DFT results

## Li6AgZn [R-3m]
r²SCAN+SOC results
mean density of states in a window of roughly ±0.4 eV centred on EF: 0.389 states/eV per atom

## Nb2CP [P63/mmc], Sc_Nb center, 1 in 16
GGA-PBEsol results
mean density of states in a window of roughly ±0.4 eV centred on EF: 0.308 states/eV per atom

## ZrHf3C3N [R3m], B_C center (site 3 of 3), 1 in 12
AM05 results
mean density of states in a window of roughly ±0.4 eV centred on EF: 0.165 states/eV per atom

## hcp Al [P63/mmc]
DFT-LDA results
mean density of states in a window of roughly ±0.4 eV centred on EF: 0.431 states/eV per atom

## HfTi4N5 [R-3m], neutral Ti vacancy (site 1 of 2), 40-atom cell
r2SCAN meta-GGA results
mean density of states in a window of roughly ±0.4 eV centred on EF: 0.372 states/eV per atom

## BaGa2H2 [P-3m1]
GGA-PBEsol results
mean density of states in a window of roughly ±0.4 eV centred on EF: 0.069 states/eV per atom

## SnGe3 [P-4m2]
SCAN results
mean density of states in a window of roughly ±0.4 eV centred on EF: 0.063 states/eV per atom

## MoSiC2 [P3m1], Fe_Mo center (site 1 of 2), 1 in 8
GGA-PBEsol results
mean density of states in a window of roughly ±0.4 eV centred on EF: 0.394 states/eV per atom

## AlRhRu [I4mm], V_Ru^0 center, 27-atom cell
GGA-PBE results
mean density of states in a window of roughly ±0.4 eV centred on EF: 1.096 states/eV per atom

## europium hexaboride (EuB6) [Pm-3m]
GGA-PBEsol results
mean density of states in a window of roughly ±0.4 eV centred on EF: 1.004 states/eV per atom
spin polarisation near the Fermi level: 95.20 %
maximum atom-resolved spin moment: 6.479 Bohr magnetons

## TiNb2HfSi4 [R3m], V_Nb^0 center (site 1 of 2), 32-atom cell
r2SCAN meta-GGA results
mean density of states in a window of roughly ±0.4 eV centred on EF: 0.470 states/eV per atom

## D022 hafnium trialuminide, In_Al center (site 1 of 2), 1 in 27
GGA-PBE results
mean density of states in a window of roughly ±0.4 eV centred on EF: 0.336 states/eV per atom

## RuCoSi2Sb2 [R3m]
GGA-PBEsol results
mean density of states in a window of roughly ±0.4 eV centred on EF: 0.386 states/eV per atom

## WSiC2 [P3m1], P_C center (next to 4 Si), 1 in 16
DFT-LDA results
mean density of states in a window of roughly ±0.4 eV centred on EF: 0.322 states/eV per atom

## Ti3HfN4 [R-3m]
vdW-DF-cx results
mean density of states in a window of roughly ±0.4 eV centred on EF: 0.412 states/eV per atom

## CrSi2-type Sn2Hf, Ti_Hf center, 16.7% Ti
GGA-PBE results
mean density of states in a window of roughly ±0.4 eV centred on EF: 0.453 states/eV per atom

## niobium disulfide (NbS2), S_Nb^0 center in a sheet, 36-atom cell
GFN1-xTB (tight binding) results
mean density of states in a window of roughly ±0.4 eV centred on EF: 0.757 states/eV per atom

## PbPdNa [Fmmm]
r2SCAN meta-GGA results
mean density of states in a window of roughly ±0.4 eV centred on EF: 0.372 states/eV per atom

## MoW3GeSi7 [Pm], V_Si^0 center (site 2 of 7), 24-atom cell
rev-vdW-DF2 results
mean density of states in a window of roughly ±0.4 eV centred on EF: 0.368 states/eV per atom

## Zr8CN7 [P-1], C_i^0 center, 32-atom cell
GGA-PBE results
mean density of states in a window of roughly ±0.4 eV centred on EF: 0.308 states/eV per atom

## CoFeB [Fmmm], V_B^0 center, 36-atom cell
GGA-PBEsol results
mean density of states in a window of roughly ±0.4 eV centred on EF: 0.866 states/eV per atom
spin polarisation near the Fermi level: -22.43 %
M_tot per cell: 33.63 Bohr magnetons
maximum atom-resolved spin moment: 1.911 Bohr magnetons

## manganese disulfide (MnS2) [Pa-3]
GGA-PBEsol results
mean density of states in a window of roughly ±0.4 eV centred on EF: 0.657 states/eV per atom
spin polarisation near the Fermi level: -95.04 %
maximum atom-resolved spin moment: 1.032 Bohr magnetons
measured: MnS2 (pyrite, Pa-3): ordered moment 5 μB (for Mn)

## Al5Ni2 [I4/mmm], Zn_Al center (4-fold site), 4% Zn
GGA-PBEsol results
mean density of states in a window of roughly ±0.4 eV centred on EF: 0.355 states/eV per atom

## CuCoSi2 [Pmc21]
GGA-PBEsol results
mean density of states in a window of roughly ±0.4 eV centred on EF: 0.314 states/eV per atom